First-principles data

Cu8W [I4/mmm, no. 139] / PBEsol (remark: without LO-TO splitting) / highest optical phonon frequency at Γ: 274 cm-1